{"compound": "Cs2Ni3S4", "space_group": "Fmmm", "system": "neutral S-on-Ni antisite (site 2 of 2), 36-atom cell, from the pure elements", "method": "r2SCAN", "formation energy [eV]": 2.3}